Calculated properties

Mo substituting for Al at the Σ3 (111)[1-10] symmetric tilt grain boundary in CsCl-type RuAl, 1.62 solute atoms per nm²; DFT-PBEsol (remark: not checked against measurements; the solute's site lies off the boundary plane); segregation energy at the most favourable site relative to the corresponding bulk RuAl site, negative if bound 0.45 eV